Computed values

| crystal | symmetry | case | method | remark | result |
|---|---|---|---|---|---|
| Sr+Mo co-substituted HfO₂ with the tetragonal P42/nmc structure (cation-site fractions: 3.12% Sr, 3.12% Mo) | - | zero stress, one Hf₃₀SrMoO₆₄ special quasirandom structure (SQS) | r²SCAN+rVV10 | the tetragonal cell is distorted, and is tetragonal only on average | mass density ρ 10.172 g cm⁻³ |
| a-Ni₃₀Al₄₅O₂₅ | - | amorphized by a melt-quench cycle | DFT (PBEsol) | its elements have begun to separate, so it may depend on the cell's size; a learned potential made the glass | dens. 4.51 g cm⁻³ |
| Ir | Fm-3m | randomly placed I atoms on Ir sites, 2.9 per 100 lattice sites | DFT (PBEsol) | - | ρ_calc 22.1 g cm⁻³; volume change relative to the perfect crystal with the same number of lattice sites (uncertainty at least 0.5 percentage points) 1.6 % |
| cubic CoSi₂ | Fm3̄m | random substitution of silicon by cobalt, 2.9 per 100 lattice sites, i.e. 4% of the Si sublattice, ferromagnetic initialization | DFT (PBEsol) | - | ρ_calc 5.24 g cm⁻³; volume change relative to the perfect crystal with the same number of lattice sites (uncertainty at least 0.5 percentage points) -0.6 % |
| hexagonal VSi₂ | P6₂22 | oxygen atoms inserted at random interstitial positions, 3.2 defects per 100 lattice sites, initialized ferromagnetically | DFT (PBEsol) | the interstitials may not be on their most stable site | ρ_calc 4.70 g cm⁻³; volume change relative to the perfect crystal with the same number of lattice sites (uncertainty at least 0.5 percentage points) 2.4 % |
| monoclinic P21/c ZrO₂ co-doped with Y (6.25%) and V (6.25%) on the cation sublattice | - | zero stress, one Zr₂₈Y₂V₂O₆₄ special quasirandom structure (SQS) | r²SCAN+rVV10 | - | mass density ρ 5.677 g cm⁻³; effective polar phonon frequency 334 cm⁻¹ |
| ZrO₂ with the monoclinic P21/c structure, Ho acceptors on 18.8% of the cation sublattice, O-site vacancies (4.69%) providing charge compensation | - | zero stress, one Zr₂₆Ho₆O₆₁ special quasirandom structure (SQS) | r²SCAN+rVV10 | - | mass density ρ 6.258 g cm⁻³; effective polar phonon frequency 336 cm⁻¹ |
| tetragonal MoSi₂ | I4/mmm | disorder due to antisite defects, degree of long-range order 0.50 on a scale from 0 (random) to 1 (ordered), ferromagnetic initial guess | DFT (PBEsol) | the lattice partly rebuilt itself on relaxing; a cell changed shape, which a film might not allow; relaxed without spin | ρ_calc 5.95 g cm⁻³; volume change relative to the perfect crystal with the same number of lattice sites (uncertainty at least 0.5 percentage points) 6.7 % |
| solid Os(C10H14)(acac)2 (C10H14 has SMILES CC1=CCC2C=CCC1C2) | - | molecular crystal, space group P21/c, 4 formula units per primitive cell, hypothetical packing copied from the Ru analogue | rev-vdW-DF2 | - | D_calc 1.878 g cm⁻³; lattice parameter along the unique axis 14.889 Å |
| trigonal Ni₂Al₃ | P3̄m1 | oxygen atoms inserted at random interstitial positions, 3.0 per 100 lattice sites, begun near sites of Ni, with those atoms pushed between the sites instead | DFT (PBEsol) | not fully relaxed | ρ_calc 4.92 g cm⁻³; volume change relative to the perfect crystal with the same number of lattice sites (uncertainty at least 0.5 percentage points) 0.6 % |
| solid Fe(C14H8F6) (C14H8F6 has SMILES FC1(F)C(F)(F)C(F)([c-]2cccc2)C1(F)[c-]1cccc1) | - | molecular solid, P21/c, 4 f.u. per primitive cell | rev-vdW-DF2 | - | D_calc 2.037 g cm⁻³; lattice parameter along the unique axis 15.553 Å; lowest optical phonon frequency at Γ 24 cm⁻¹ |
| cubic Ta | Im3̄m | random substitution of tantalum by tin, 6.0 defects per 100 lattice sites | DFT (PBEsol) | - | ρ_calc 16.6 g cm⁻³; volume change relative to the perfect crystal with the same number of lattice sites (uncertainty at least 0.5 percentage points) 1.1 % |
| TiSi2 | Fddd | randomly placed Ru atoms on Ti sites, 11.9 per 100 lattice sites, or 36% of the Ti sites | DFT (PBEsol) | - | ρ_calc 5.12 g cm⁻³; volume change relative to the perfect crystal with the same number of lattice sites (uncertainty at least 0.5 percentage points) -3.5 % |
| orthorhombic NiSi | Pnma | random substitution of silicon by sulfur, 6.2 defects per 100 lattice sites, i.e. 12% of the Si sublattice | DFT (PBEsol) | - | ρ_calc 6.09 g cm⁻³; volume change relative to the perfect crystal with the same number of lattice sites (uncertainty at least 0.5 percentage points) 0.6 % |
| polar orthorhombic (Pca21) Hf0.75Zr0.25O2 with Gd on 6.25% of the cation sites and compensating vacancies on 1.56% of the O sites | - | stress-free, one quasi-random Hf23Zr7Gd2O63 cell | r²SCAN+rVV10 | - | mass density ρ 9.331 g cm⁻³; effective polar phonon frequency 303 cm⁻¹ |
| W | Im-3m | randomly placed Ta atoms on W sites, 25.0 per 100 lattice sites | DFT (PBEsol) | - | ρ_calc 19.1 g cm⁻³; volume change relative to the perfect crystal with the same number of lattice sites (uncertainty at least 0.5 percentage points) 2.7 % |
| solid Fe(C5H3BrI)(C5H5) (C5H3BrI has SMILES Brc1c[cH-]cc1I) | - | molecular solid, SG P212121, 4 f.u./primitive cell | rev-vdW-DF2 | - | D_calc 2.519 g cm⁻³; minimum lattice parameter, min(a, b, c) 9.665 Å; intermediate unit cell dimension 10.281 Å; longest lattice parameter 10.371 Å; lowest optical phonon frequency at Γ 28 cm⁻¹ |
| monoclinic P21/c HfO₂ co-doped with La (6.25%) and V (6.25%) on the cation sublattice | - | zero stress, one Hf₂₈La₂V₂O₆₄ special quasirandom structure (SQS) | r²SCAN+rVV10 | - | mass density ρ 9.479 g cm⁻³; effective polar phonon frequency 316 cm⁻¹ |
| wz-ZnO with a cation-site Ca concentration of 25% | - | (0001)-oriented film at +3% biaxial strain, single Zn₃₆Ca₁₂O₄₈ special quasirandom structure | r²SCAN+rVV10 | - | mass density ρ 4.803 g cm⁻³; effective polar phonon frequency normal to the c axis 370 cm⁻¹; effective frequency of polar phonons polarised along c 308 cm⁻¹ |
| solid Cr(C11H12O)(CO)3 (C11H12O has SMILES C=C(C)C1Cc2ccccc2O1) | - | molecular crystal, space group P43212, 8 formula units per primitive cell | rev-vdW-DF2 | - | D_calc 1.558 g cm⁻³; lattice constant a 8.295 Å; lattice constant c 36.723 Å |
| solid Ir(C9H15O2)3 (C9H15O2 has SMILES CCCCC(C(C)=O)=C(C)[O-]) | - | hypothetical molecular crystal built by substitution into the Co analogue's structure, P1̄, 2 f.u. per primitive cell | rev-vdW-DF2 | - | D_calc 1.618 g cm⁻³ |
| solid Ca(C5Me5)2(thf)2 | - | hypothetical molecular crystal built by substitution into the Sr analogue's structure, C2/c, 4 f.u. per primitive cell | rev-vdW-DF2 | - | D_calc 1.171 g cm⁻³; lattice parameter along the unique axis 20.254 Å |
| solid Cr(C6H9)(C5H5)(CO)2 (C6H9 has SMILES C1=CCCC[CH-]1) | - | molecular solid, P21/c, 4 f.u. per primitive cell | rev-vdW-DF2 | - | D_calc 1.561 g cm⁻³; lattice parameter along the unique axis 7.269 Å; lowest optical phonon frequency at Γ 33 cm⁻¹ |
| amorphous Ni36Al54N10 | - | melt-quenched | DFT (PBEsol) | a learned potential made the glass | dens. 4.86 g cm⁻³ |